Relaxed structures from a DFT study of Pd on Sn's site in Zn2SnO4 (P4122)

They can include metastable forms and reference structures, such as a clean host or a free molecule. Learned potentials proposed many of the starting structures, and made any amorphous part.

A periodic cell (O64PdSn15Zn32, charge +1, net moment 1 μB), relaxed in HSE06 with forces of up to 0.16 eV/Å left:
112
Lattice="6.133 6.133 -8.6148 6.133 -6.133 -8.6148 -6.133 6.133 -8.6148" pbc="T T T"
Zn 4.745 6.12 -23.684
O 4.553 3.186 -21.62
O 4.558 6.043 -21.583
Sn 3.067 4.676 -21.533
Zn 6.133 4.743 -21.535
O 7.719 3.19 -21.439
Zn 4.575 7.672 -20.465
O 2.929 4.53 -19.471
Sn 7.579 3.059 -19.381
O 6.207 4.543 -19.426
O 6.184 1.559 -19.27
O 9.057 1.576 -19.288
O 2.929 7.713 -19.286
O 2.932 1.554 -19.226
Zn 4.567 4.585 -18.314
O 1.638 0.13 -17.29
O 4.454 0.123 -17.254
O 7.69 0.085 -17.268
O 1.651 2.881 -17.294
O 7.721 2.927 -17.312
O 1.574 6.2 -17.271
O 1.593 9.079 -17.323
O 10.706 0.06 -17.176
Zn 0.019 1.363 -17.217
Sn 9.218 1.426 -17.232
Pd 3.066 1.501 -17.241
Zn 6.187 1.493 -17.195
O 4.554 6.205 -17.173
Zn -0.002 7.511 -17.223
Sn 3.06 7.576 -17.223
O 4.519 2.9 -17.148
Zn 1.56 4.586 -16.134
O 3.208 1.54 -15.237
O 9.329 1.577 -15.172
O 3.204 7.739 -15.167
O -0.078 1.559 -15.126
O 6.031 1.56 -15.146
Sn -1.446 3.057 -15.071
Sn 4.661 3.072 -15.083
Zn -1.386 6.126 -15.073
Zn 4.75 6.14 -15.069
O -0.071 7.694 -15.123
Sn -1.432 9.191 -15.071
O 9.338 -1.598 -14.977
O 3.236 -1.534 -14.997
O 6.039 -1.539 -15.045
Zn 4.723 0.031 -14.964
O -0.075 4.547 -15.031
O 3.192 4.547 -14.975
O 6.042 4.545 -15.037
O -0.061 10.689 -15.031
Zn 1.544 1.539 -14.014
Zn 7.687 1.539 -13.998
Zn 1.553 7.674 -14
O 4.55 -2.928 -13.018
O -1.588 3.195 -13.014
O 4.529 3.179 -13.028
O 4.558 6.048 -12.97
O -1.576 6.05 -12.957
Sn 3.064 -1.454 -12.909
Zn 6.137 -1.407 -12.901
O 1.581 -0.083 -12.877
O 4.563 -0.08 -12.934
O 7.697 -0.092 -12.873
Zn -0.001 4.738 -12.928
Sn 3.06 4.688 -12.911
Zn 6.132 4.744 -12.918
O 1.565 6.056 -12.858
O 7.723 -2.951 -12.811
O 1.586 3.19 -12.834
O 7.704 3.192 -12.835
Zn 4.574 1.559 -11.818
Zn -1.557 7.674 -11.83
O 2.93 -1.598 -10.855
O -3.206 4.531 -10.874
O 2.927 4.537 -10.854
Sn 7.581 -3.087 -10.753
O 6.221 -1.593 -10.787
Zn 1.382 -0.007 -10.763
Zn 7.52 -0.011 -10.76
Sn 1.445 3.049 -10.77
Sn 7.568 3.054 -10.77
O 0.076 4.553 -10.813
O 6.215 4.559 -10.809
Zn 1.396 6.121 -10.752
O 6.21 -4.568 -10.702
O 0.069 1.567 -10.716
O 2.926 1.573 -10.668
O 6.208 1.562 -10.71
Zn -1.569 4.459 -9.788
Zn 4.579 -1.559 -9.677
Zn 4.583 4.562 -9.686
O 1.57 0.069 -8.662
O 1.581 2.928 -8.707
O 4.558 0.069 -8.56
Zn 0.002 1.374 -8.613
Sn 3.065 1.437 -8.606
O 4.556 -3.214 -8.517
O -1.59 2.942 -8.525
O 4.549 2.921 -8.516
Zn 1.553 -1.542 -7.529
Zn -4.562 4.607 -7.543
Zn 1.556 4.578 -7.538
O -0.072 1.58 -6.511
O 3.207 1.578 -6.548
Sn -1.433 3.073 -6.466
O 3.201 -1.593 -6.371
Zn 1.56 1.543 -5.385
Sn 3.061 -1.453 -4.319
O 1.574 -0.08 -4.25
Zn -1.543 1.544 -3.226
Zn 1.403 -0.006 -2.139

A periodic cell (O64PdSn15Zn32), relaxed in HSE06 with forces of up to 0.14 eV/Å left:
112
Lattice="6.133 6.133 -8.6148 6.133 -6.133 -8.6148 -6.133 6.133 -8.6148" pbc="T T T"
Zn 4.743 6.127 -23.688
O 4.551 3.189 -21.624
O 4.559 6.049 -21.582
Sn 3.068 4.678 -21.532
Zn 6.137 4.744 -21.536
O 7.72 3.197 -21.438
Zn 4.575 7.68 -20.458
O 2.932 4.535 -19.472
Sn 7.58 3.06 -19.377
O 6.208 4.553 -19.426
O 6.214 1.567 -19.332
O 9.068 1.579 -19.285
O 2.926 7.71 -19.287
O 2.938 1.552 -19.218
Zn 4.571 4.569 -18.306
O 1.643 0.127 -17.276
O 7.699 0.072 -17.275
O 1.616 2.898 -17.301
O 7.713 2.925 -17.319
O 1.576 6.201 -17.272
O 1.588 9.074 -17.318
O 4.491 0.126 -17.175
O 10.7 0.071 -17.177
Zn 0.028 1.378 -17.212
Zn 6.104 1.379 -17.239
Sn 9.2 1.437 -17.225
Pd 3.068 1.5 -17.227
O 4.556 6.202 -17.18
Zn 0.001 7.511 -17.224
Sn 3.065 7.578 -17.227
O 4.518 2.899 -17.15
Zn 7.684 4.573 -16.151
Zn 1.561 4.569 -16.145
O 3.194 1.553 -15.235
O 9.33 1.578 -15.166
O 3.208 7.711 -15.166
Zn 4.714 -0.005 -15.097
O -0.081 1.566 -15.12
O 6.05 1.561 -15.13
Sn 4.678 3.046 -15.088
Sn -1.446 3.059 -15.076
Zn -1.387 6.13 -15.07
Zn 4.745 6.123 -15.075
O -0.069 7.699 -15.12
Sn -1.434 9.192 -15.076
O 3.205 -1.597 -14.973
O 9.339 -1.595 -14.977
O 3.2 4.536 -14.98
O 6.047 4.544 -15.035
O -0.076 4.553 -15.025
O -0.066 10.692 -15.034
Zn 1.556 1.542 -14.023
Zn 7.673 1.542 -14.001
Zn 1.558 7.681 -13.994
O 4.558 -2.939 -13.007
O 4.557 -0.077 -12.974
O -1.588 3.196 -13.014
O 4.534 3.179 -13.025
O 4.56 6.046 -12.968
O -1.579 6.056 -12.96
Sn 3.072 -1.451 -12.918
Zn 6.131 -1.39 -12.918
O 1.579 -0.077 -12.877
O 7.706 -0.087 -12.869
Zn -0.004 4.745 -12.916
Sn 3.065 4.679 -12.921
Zn 6.134 4.743 -12.919
O 1.573 6.05 -12.87
O 7.732 -2.954 -12.81
O 1.581 3.189 -12.829
O 7.709 3.194 -12.828
Zn 4.576 1.543 -11.839
Zn -1.556 7.675 -11.813
O 2.932 -1.588 -10.859
O -3.205 4.535 -10.863
O 2.926 4.539 -10.861
O 6.219 -1.589 -10.802
Zn 1.386 -0.003 -10.767
Zn 7.521 -0.01 -10.762
Sn 1.433 3.06 -10.762
Sn 7.57 3.06 -10.765
O 0.065 4.559 -10.803
O 6.213 4.562 -10.806
Zn 1.388 6.126 -10.764
O 6.215 -4.572 -10.707
Sn 7.587 -3.087 -10.747
O 0.069 1.566 -10.716
O 2.926 1.58 -10.67
O 6.205 1.565 -10.713
Zn 4.582 -1.56 -9.686
Zn -1.583 4.611 -9.682
Zn 4.578 4.576 -9.688
O 1.574 0.069 -8.66
O 1.583 2.926 -8.702
O 4.559 0.069 -8.562
Zn -0.001 1.378 -8.613
Sn 3.067 1.441 -8.61
O 4.552 -3.208 -8.519
O -1.589 2.94 -8.518
O 4.55 2.927 -8.52
Zn -4.551 4.611 -7.54
Zn 1.554 4.576 -7.534
O 3.205 1.579 -6.55
O -0.073 1.566 -6.509
Sn -1.438 3.061 -6.455
O 3.201 -1.589 -6.363
O -0.08 4.562 -6.416
Zn 1.556 1.544 -5.382
Sn 3.061 -1.45 -4.304
O 1.575 -0.077 -4.248
Zn -1.541 1.542 -3.22
Zn 1.419 -0.005 -2.125

A periodic cell (O64PdSn15Zn32, charge -1, net moment 1 μB), relaxed in HSE06 with forces of up to 0.11 eV/Å left:
112
Lattice="6.133 6.133 -8.6148 6.133 -6.133 -8.6148 -6.133 6.133 -8.6148" pbc="T T T"
Zn 4.759 6.131 -23.692
O 4.563 3.208 -21.642
O 4.563 6.056 -21.587
Zn 6.132 4.736 -21.533
O 7.714 3.192 -21.433
Zn 4.579 7.682 -20.458
O 2.94 4.546 -19.483
Sn 7.566 3.057 -19.373
O 6.2 4.551 -19.416
O 6.2 1.566 -19.342
O 9.057 1.577 -19.283
O 2.933 7.71 -19.287
Zn 4.564 4.538 -18.283
O 1.614 0.084 -17.3
O 7.697 0.076 -17.276
O 1.59 2.905 -17.327
O 7.718 2.924 -17.318
O 1.577 6.197 -17.274
O 1.59 9.065 -17.321
O 4.519 0.083 -17.152
O 10.703 0.075 -17.176
Zn 0.057 1.376 -17.219
Zn 6.075 1.374 -17.233
Sn 9.2 1.435 -17.225
Pd 3.066 1.468 -17.227
O 4.555 6.198 -17.178
Zn 0.006 7.51 -17.233
Sn 3.065 7.572 -17.227
O 4.542 2.904 -17.124
Zn 1.568 4.538 -16.168
Zn 7.669 4.563 -16.143
O 9.34 1.577 -15.167
O 3.2 7.71 -15.166
Zn 4.676 0.02 -15.084
O -0.067 1.566 -15.109
O 6.067 1.564 -15.12
Sn 4.662 3.03 -15.066
Sn -1.433 3.056 -15.08
Zn -1.376 6.125 -15.079
Zn 4.742 6.115 -15.073
O -0.071 7.705 -15.131
Sn -1.436 9.206 -15.083
O 3.188 -1.606 -14.959
O 6.038 -1.565 -15.026
O 9.336 -1.583 -14.991
O 3.249 1.556 -15.003
O 3.192 4.546 -14.969
O 6.037 4.539 -15.029
O -0.069 4.551 -15.035
O -0.063 10.693 -15.038
Zn 1.576 1.545 -13.994
Zn 7.678 1.546 -14.006
Zn 1.554 7.682 -13.995
O 4.541 -2.946 -13.007
O -1.582 3.193 -13.019
O 4.564 3.222 -12.982
O -1.565 6.043 -12.99
O 4.55 6.06 -12.968
O 7.702 -2.91 -12.854
Sn 3.067 -1.451 -12.904
Zn 6.139 -1.39 -12.92
Sn 9.202 -1.448 -12.927
O 4.568 -0.1 -12.927
O 7.716 -0.073 -12.869
Zn 0.001 4.737 -12.918
Sn 3.065 4.684 -12.911
Zn 6.127 4.743 -12.917
O 1.57 6.056 -12.865
O 1.565 -0.09 -12.847
O 1.571 3.208 -12.809
O 7.724 3.187 -12.829
Zn 4.577 1.553 -11.849
Zn -1.576 7.678 -11.843
O -3.189 4.527 -10.877
Sn 7.603 -3.104 -10.77
O 2.929 -1.599 -10.845
O 6.229 -1.594 -10.808
Zn 1.376 -0.008 -10.758
Zn 7.524 -0.017 -10.764
Sn 1.435 3.072 -10.754
Sn 7.579 3.064 -10.768
O 0.063 4.56 -10.799
O 2.93 4.55 -10.847
O 6.229 4.568 -10.81
Zn 1.374 6.131 -10.76
O -3.25 7.689 -10.834
O 6.198 -4.569 -10.717
O 0.071 1.572 -10.706
O 2.925 1.587 -10.667
O 6.211 1.568 -10.716
Zn 4.597 -1.57 -9.694
Zn -1.582 4.619 -9.668
Zn 4.597 4.589 -9.695
O 1.572 0.069 -8.654
O 1.583 2.93 -8.695
O 4.561 0.069 -8.568
Zn -0.006 1.378 -8.604
Sn 3.066 1.438 -8.611
O 4.549 -3.208 -8.52
O -1.59 2.931 -8.515
O 4.55 2.929 -8.527
Zn -4.552 4.619 -7.554
Zn 1.536 4.589 -7.527
O 3.208 1.586 -6.555
O -0.078 1.568 -6.506
Sn -1.446 3.065 -6.452
O 3.204 -1.6 -6.377
Zn 1.555 1.554 -5.373
Sn 3.065 -1.45 -4.318
O 1.564 -0.099 -4.295
Zn -1.546 1.546 -3.216
Zn 1.455 0.02 -2.138

A periodic cell (O64PdSn15Zn32, charge -2, net moment 2 μB), relaxed in HSE06:
112
Lattice="6.133 6.133 -8.6148 6.133 -6.133 -8.6148 -6.133 6.133 -8.6148" pbc="T T T"
Zn 4.764 6.137 -23.706
O 4.551 3.207 -21.641
O 4.563 6.061 -21.593
Sn 3.067 4.69 -21.535
Zn 6.137 4.751 -21.541
O 7.723 3.198 -21.447
O 2.944 4.561 -19.479
O 6.218 4.572 -19.45
O 6.213 1.576 -19.373
Sn 7.573 3.07 -19.384
O 9.062 1.589 -19.297
O 2.942 7.714 -19.295
Zn 4.589 4.556 -18.292
O 7.718 0.085 -17.293
Zn 6.053 1.388 -17.256
O 7.743 2.949 -17.335
O 1.442 3.006 -17.342
O 1.575 6.215 -17.283
O 1.587 9.046 -17.331
O 10.693 0.085 -17.176
Zn 0.091 1.386 -17.214
Pd 3.072 1.447 -17.235
Sn 9.205 1.452 -17.235
O 4.57 6.214 -17.186
Zn 0.009 7.522 -17.239
Sn 3.073 7.571 -17.234
O 4.676 -0.024 -17.141
O 4.703 3.004 -17.126
Zn 1.555 4.557 -16.177
Zn 7.666 4.569 -16.147
O 9.348 1.588 -15.172
O 3.203 7.712 -15.173
Zn 4.694 0.022 -15.134
O -0.069 1.576 -15.097
O 6.089 1.574 -15.111
Sn 4.685 3.045 -15.101
Sn -1.428 3.07 -15.085
Zn -1.383 6.134 -15.077
Zn 4.75 6.12 -15.083
O -0.072 7.709 -15.13
Sn -1.442 9.203 -15.08
O 9.333 -1.583 -14.988
O 3.273 1.569 -15.026
O -0.074 4.572 -15.019
O 3.199 4.561 -14.989
O 6.063 4.566 -15.002
O -0.075 10.687 -15.017
Zn 1.604 1.554 -14.029
Zn 7.689 1.555 -14.012
Zn 1.56 7.687 -13.999
O 4.535 -2.943 -13.022
O 4.571 -0.091 -12.955
O -1.579 3.198 -13.023
O 4.567 3.225 -13.005
O -1.566 6.056 -12.986
O 4.551 6.072 -12.981
Sn 3.072 -1.441 -12.924
Zn 6.145 -1.379 -12.932
O 1.577 -0.076 -12.869
O 7.725 -0.06 -12.874
Zn 0.006 4.749 -12.926
Sn 3.076 4.69 -12.933
Zn 6.131 4.754 -12.92
O 1.58 6.061 -12.875
O 7.709 -2.907 -12.848
O 1.592 3.207 -12.828
O 7.742 3.189 -12.833
Zn -1.549 1.555 -11.854
Zn 4.591 1.561 -11.881
Zn -1.594 7.686 -11.826
O 2.939 -1.585 -10.863
O 6.214 -1.567 -10.851
O -3.176 4.517 -10.878
O 2.943 4.55 -10.866
Sn 7.591 -3.089 -10.751
Zn 1.396 0.001 -10.777
Zn 7.526 -0.013 -10.77
Sn 1.453 3.071 -10.773
Sn 7.582 3.067 -10.776
O 6.212 4.546 -10.848
O 0.085 4.554 -10.837
Zn 1.379 6.138 -10.762
O -3.263 7.701 -10.828
O 6.189 -4.56 -10.744
O 0.084 1.576 -10.724
O 2.939 1.588 -10.677
O 6.212 1.571 -10.731
Zn 4.611 -1.564 -9.706
Zn -1.548 4.603 -9.678
Zn 4.613 4.61 -9.7
O 1.579 0.078 -8.666
O 1.593 2.94 -8.711
O -4.666 6.107 -8.712
O 4.566 0.078 -8.573
Zn 0.003 1.387 -8.615
Sn 3.072 1.448 -8.618
O 4.533 -3.185 -8.52
O -1.576 2.913 -8.524
O 4.553 2.94 -8.529
Zn -4.574 4.602 -7.561
Zn 1.531 4.61 -7.54
O 3.204 1.589 -6.56
O -0.067 1.571 -6.51
Sn -1.437 3.067 -6.464
O 3.205 -1.586 -6.376
O -2.945 4.517 -6.361
O -0.069 4.547 -6.392
Zn 1.553 1.56 -5.358
Sn 3.071 -1.442 -4.315
O 1.574 -0.092 -4.283
Zn -1.545 1.555 -3.228
Zn 1.453 0.021 -2.106

A periodic cell (O64PdSn15Zn32, charge +2), relaxed in HSE06 with forces of up to 0.19 eV/Å left:
112
Lattice="6.133 6.133 -8.6148 6.133 -6.133 -8.6148 -6.133 6.133 -8.6148" pbc="T T T"
Zn 4.763 6.138 -23.721
O 4.541 3.206 -21.627
O 4.568 6.068 -21.624
Zn 6.131 4.756 -21.529
O 7.715 3.193 -21.428
Zn 4.576 7.67 -20.479
O 2.937 4.572 -19.504
Sn 7.571 3.072 -19.383
O 6.207 4.564 -19.435
O 9.06 1.591 -19.28
O 2.932 7.726 -19.297
O 2.923 1.586 -19.221
O 6.168 1.581 -19.243
Zn 4.571 4.634 -18.348
O 7.651 0.117 -17.261
O 1.626 2.966 -17.311
O 7.734 2.964 -17.318
O 1.566 6.203 -17.291
O 1.595 9.042 -17.335
O 10.744 0.117 -17.201
Sn 9.198 1.434 -17.231
Pd 3.064 1.602 -17.232
Zn 6.212 1.6 -17.187
O 4.564 6.202 -17.171
Sn 3.065 7.547 -17.231
O 4.503 2.965 -17.15
Zn 1.559 4.635 -16.113
Zn 1.581 10.435 -15.964
O -0.038 1.581 -15.219
O 3.208 1.586 -15.241
O 5.99 1.553 -15.195
O 9.336 1.591 -15.182
O 3.198 7.726 -15.165
O 5.996 -1.515 -15.07
Sn -1.441 3.072 -15.079
Sn 4.659 3.101 -15.065
Zn -1.377 6.15 -15.08
Zn 4.753 6.146 -15.064
O -0.063 7.725 -15.124
Sn -1.453 9.199 -15.073
O 9.333 -1.575 -15.005
Zn 4.667 0.031 -14.962
O -0.077 4.565 -15.026
O 3.193 4.572 -14.958
O 6.049 4.554 -15.044
O -0.072 10.694 -15.031
O 3.209 -1.618 -14.905
Zn 7.669 1.548 -14.024
Zn 1.538 1.554 -14.003
Zn 1.554 7.67 -13.983
O 4.579 -2.933 -12.982
Sn 9.201 -1.422 -12.953
O -1.585 3.193 -13.034
O 4.538 3.203 -13.015
O -1.584 6.06 -12.966
Sn 3.072 -1.455 -12.865
Zn 6.13 -1.388 -12.921
O 1.581 -0.073 -12.881
O 4.55 -0.068 -12.935
O 7.689 -0.073 -12.898
O 7.683 3.199 -12.866
Sn 3.063 4.712 -12.895
Zn 6.132 4.745 -12.926
Zn -0.001 4.756 -12.932
O 4.575 6.061 -12.95
O 7.725 -2.93 -12.83
O 1.59 3.207 -12.834
O 1.562 6.068 -12.838
Zn 4.566 1.569 -11.822
Zn -1.54 7.687 -11.844
O -3.212 4.515 -10.941
Sn 7.604 -3.034 -10.781
O 2.922 -1.583 -10.833
O 6.215 -1.579 -10.803
Zn 1.374 0.017 -10.767
Zn 7.51 0.013 -10.783
Sn 1.45 3.065 -10.773
Sn 7.565 3.06 -10.793
O 0.069 4.561 -10.816
O 2.93 4.557 -10.843
O 6.267 4.618 -10.777
O 6.273 -4.581 -10.652
O 0.06 1.592 -10.723
O 2.924 1.59 -10.674
O 6.201 1.582 -10.723
Zn 1.367 6.138 -10.741
Zn -1.584 4.302 -9.884
Zn 4.576 -1.506 -9.687
Zn 4.601 4.591 -9.686
Zn 6.051 -4.533 -8.66
O 1.57 0.098 -8.671
O 1.578 2.946 -8.712
O 4.559 0.098 -8.561
Zn 0.001 1.392 -8.614
Zn 6.129 1.392 -8.618
Sn 3.065 1.462 -8.616
O -3.777 5.878 -8.626
O -2.36 5.878 -8.606
O 4.529 -3.169 -8.53
O -1.598 2.909 -8.513
O 4.552 2.946 -8.521
Zn 1.555 -1.506 -7.545
Zn 1.528 4.591 -7.546
O 3.206 1.59 -6.558
O -0.071 1.582 -6.509
O 3.208 -1.583 -6.399
Sn -1.434 3.06 -6.44
Zn 1.565 1.569 -5.41
Sn 3.057 -1.455 -4.367
O 1.58 -0.068 -4.297
Zn -1.539 1.548 -3.208
Zn 1.463 0.031 -2.269

A periodic cell (O64PdSn15Zn32, charge -2), relaxed in HSE06 with forces of up to 0.12 eV/Å left:
112
Lattice="6.133 6.133 -8.6148 6.133 -6.133 -8.6148 -6.133 6.133 -8.6148" pbc="T T T"
Zn 4.777 6.14 -23.708
O 4.583 3.237 -21.673
O 4.573 6.07 -21.601
Zn 6.132 4.735 -21.538
O 7.714 3.193 -21.432
O 2.957 4.547 -19.501
O 6.191 1.573 -19.354
Sn 7.562 3.061 -19.371
O 6.197 4.553 -19.411
O 9.052 1.581 -19.292
O 2.944 7.718 -19.292
Zn 4.562 4.52 -18.269
O 1.586 2.914 -17.366
O 7.7 0.084 -17.283
O 7.724 2.929 -17.322
O 1.584 6.203 -17.286
O 1.599 9.063 -17.336
O 10.709 0.085 -17.186
Zn 0.095 1.375 -17.241
Zn 6.049 1.376 -17.23
Sn 9.204 1.44 -17.236
Pd 3.072 1.456 -17.233
O 4.561 6.2 -17.184
Sn 3.074 7.573 -17.233
O 4.542 0.058 -17.133
O 4.557 2.913 -17.103
Zn 1.583 4.521 -16.201
Zn 7.659 4.563 -16.142
O 9.36 1.581 -15.18
O 3.2 7.716 -15.175
Zn 4.642 0.047 -15.085
O -0.047 1.573 -15.115
O 6.091 1.571 -15.122
Sn 4.654 3.016 -15.053
Sn -1.416 3.063 -15.096
O -0.051 4.554 -15.059
Zn -1.358 6.127 -15.099
Zn 4.75 6.116 -15.079
O -0.062 7.715 -15.147
Sn -1.426 9.218 -15.106
O -0.052 10.702 -15.056
O 3.181 -1.605 -14.952
O 9.345 -1.567 -15.009
O 6.024 -1.546 -15.039
O 3.187 4.546 -14.967
O 6.027 4.538 -15.044
O 3.352 1.556 -14.655
Zn 1.578 1.552 -13.975
Zn 7.692 1.556 -14.02
Zn 1.561 7.69 -14.002
O 4.527 -2.951 -13.017
O -1.569 3.193 -13.036
O -1.543 6.032 -13.026
O 4.54 6.087 -12.983
O 7.665 -2.841 -12.916
Sn 3.07 -1.445 -12.895
Zn 6.155 -1.38 -12.931
Sn 9.207 -1.433 -12.941
O 4.596 -0.138 -12.859
O 7.737 -0.045 -12.872
O 4.611 3.293 -12.939
Zn 0.012 4.735 -12.931
Sn 3.068 4.701 -12.912
Zn 6.122 4.754 -12.921
O 1.57 6.07 -12.867
O 1.553 -0.1 -12.828
O 1.56 3.237 -12.796
O 7.75 3.181 -12.839
Zn -1.55 1.558 -11.851
Zn 4.573 1.572 -11.892
Zn -1.567 7.684 -11.879
O -3.341 7.689 -11.196
O -3.17 4.53 -10.901
Sn 7.624 -3.116 -10.802
O 2.928 -1.603 -10.837
O 6.249 -1.595 -10.809
Zn 1.371 -0.006 -10.755
Zn 7.526 -0.017 -10.775
Sn 7.587 3.075 -10.785
O 0.064 4.569 -10.798
O 2.931 4.567 -10.845
O 6.25 4.586 -10.815
Zn 1.366 6.141 -10.76
O 6.187 -4.561 -10.732
O 0.073 1.582 -10.707
O 2.925 1.601 -10.673
O 6.217 1.58 -10.731
Sn 1.436 3.086 -10.748
Zn 4.617 -1.57 -9.711
Zn -1.579 4.636 -9.662
Zn 4.617 4.606 -9.713
O 1.576 0.077 -8.657
O 1.589 2.939 -8.693
O -4.53 6.191 -8.719
O 4.567 0.077 -8.582
Zn -0.003 1.385 -8.6
Sn 3.072 1.446 -8.619
Zn 6.147 1.387 -8.639
O 4.553 -3.205 -8.532
O -1.587 2.932 -8.521
O 4.557 2.938 -8.546
Zn -4.542 4.634 -7.577
Zn 1.525 4.606 -7.525
O 3.219 1.6 -6.565
O -0.073 1.579 -6.509
Sn -1.443 3.073 -6.459
O 3.215 -1.603 -6.402
Zn 1.571 1.571 -5.348
O 1.549 -0.138 -4.379
Sn 3.074 -1.447 -4.343
Zn -1.546 1.557 -3.221
Zn 1.504 0.046 -2.153

A periodic cell (O64PdSn15Zn32, charge +2), relaxed in DD-RSH-CAM with forces of up to 0.25 eV/Å left:
112
Lattice="6.133 6.133 -8.6148 6.133 -6.133 -8.6148 -6.133 6.133 -8.6148" pbc="T T T"
Zn 4.753 6.138 -23.72
O 4.535 3.207 -21.639
O 4.562 6.051 -21.621
Zn 6.132 4.745 -21.53
O 7.725 3.194 -21.42
Zn 4.582 7.663 -20.479
O 2.937 4.562 -19.513
Sn 7.583 3.077 -19.385
O 6.224 4.56 -19.435
O 6.191 1.591 -19.25
O 9.06 1.602 -19.27
O 2.932 7.734 -19.285
O 2.924 1.598 -19.205
Zn 4.576 4.638 -18.35
O 7.663 0.134 -17.261
O 1.634 2.96 -17.319
O 7.743 2.968 -17.329
O 1.573 6.217 -17.288
O 1.602 9.039 -17.342
O 10.732 0.134 -17.201
Sn 9.198 1.447 -17.231
Pd 3.063 1.612 -17.232
Zn 6.227 1.617 -17.188
O 4.557 6.217 -17.174
Sn 3.065 7.554 -17.231
O 4.495 2.958 -17.142
Zn 1.553 4.639 -16.111
Zn 1.583 10.435 -15.966
O 3.207 1.598 -15.257
O -0.06 1.591 -15.212
O 5.973 1.559 -15.197
O 9.336 1.601 -15.192
O 3.198 7.734 -15.176
O 5.983 -1.526 -15.067
Sn -1.453 3.077 -15.077
Sn 4.65 3.099 -15.067
Zn -1.391 6.15 -15.079
Zn 4.741 6.144 -15.066
O -0.08 7.73 -15.123
Sn -1.46 9.199 -15.074
O 9.335 -1.583 -14.993
Zn 4.659 0.029 -14.955
O 6.032 4.547 -15.046
O -0.095 4.56 -15.026
O -0.084 10.686 -15.033
O 3.211 -1.625 -14.9
O 3.192 4.562 -14.948
Zn 7.665 1.541 -14.021
Zn 1.529 1.551 -14.003
Zn 1.548 7.663 -13.983
O 4.57 -2.933 -12.995
Sn 9.202 -1.432 -12.952
O -1.595 3.194 -13.042
O 4.528 3.201 -13.029
O -1.591 6.044 -12.964
O 4.568 6.042 -12.95
Sn 3.071 -1.462 -12.87
Zn 6.13 -1.401 -12.917
O 1.588 -0.089 -12.884
O 4.545 -0.085 -12.936
O 7.696 -0.091 -12.897
O 7.692 3.199 -12.852
Zn -0.002 4.745 -12.931
Sn 3.062 4.701 -12.896
Zn 6.133 4.732 -12.929
O 7.735 -2.932 -12.818
O 1.595 3.207 -12.823
O 1.568 6.05 -12.841
Zn 4.57 1.563 -11.821
Zn -1.532 7.684 -11.845
O -3.214 4.508 -10.946
O 2.927 4.55 -10.855
Sn 7.613 -3.035 -10.779
O 2.925 -1.588 -10.848
O 6.232 -1.587 -10.801
Zn 1.387 0.017 -10.768
Zn 7.522 0.011 -10.781
Sn 1.456 3.066 -10.772
Sn 7.573 3.059 -10.79
O 0.081 4.553 -10.814
O 6.279 4.607 -10.779
O 6.29 -4.575 -10.65
O 0.077 1.597 -10.724
O 2.923 1.599 -10.663
O 6.218 1.587 -10.724
Zn 1.377 6.138 -10.742
Zn -1.585 4.302 -9.881
Zn 4.58 -1.499 -9.688
Zn 4.604 4.597 -9.687
Zn 6.036 -4.516 -8.659
O 1.577 0.115 -8.67
O 1.586 2.946 -8.722
O 4.553 0.115 -8.563
Zn 0 1.4 -8.614
Zn 6.129 1.4 -8.618
Sn 3.065 1.471 -8.616
O -3.769 5.904 -8.625
O -2.368 5.904 -8.608
O 4.52 -3.165 -8.518
O -1.604 2.906 -8.505
O 4.544 2.946 -8.51
Zn 1.55 -1.499 -7.544
Zn 1.525 4.597 -7.546
O 3.207 1.599 -6.569
O -0.087 1.587 -6.508
O 3.205 -1.588 -6.384
Sn -1.442 3.059 -6.443
Zn 1.56 1.563 -5.411
Sn 3.058 -1.463 -4.361
O 1.585 -0.084 -4.296
Zn -1.535 1.541 -3.211
Zn 1.471 0.029 -2.276
